| formula | space group | case | functional | isotropic ¹³C hyperfine coupling a [MHz] | axial ¹³C hyperfine coupling b (A∥ = a + 2b) [MHz] | net spin on the atom (in its Voronoi cell) [electrons] |
|---|---|---|---|---|---|---|
| 4H-SiC | - | Si–vacancy defect pair (Si_C–V_C), 4H polytype, charge +1, spin 1/2, on the quasi-cubic site of C and the quasi-cubic site of C, about C1 symmetry, nucleus: C with 4 Si at 1.86 to 1.91 Å, 4.96 Å from the atom with the most spin | DD-PBE0 on HSE06 geometries | 27.0 | 4.34 | 0.043 |
| C | Fd-3m, cubic | Al at a substitutional site (Al_C), charge 0, spin 1/2, about C3v symmetry, nucleus: C with 4 C at 1.54 Å, 2.73 Å from the atom with the most spin, mean of 3 alike | DD-PBE0 on HSE06 geometries | -3.14 | 0.57 | 0.000 |